Computed values

| formula | system | functional | remark | charge state stable throughout the band gap of Si0.5Ge0.5 [e] |
|---|---|---|---|---|
| an O vacancy near the interface of SiO2 on relaxed Si0.5Ge0.5(001) | 0.0 Å into the amorphous SiO2 from interface 1, at a site bonded to 2 Si | HISS | one site in one model; shallow levels aren't counted | 0.00 |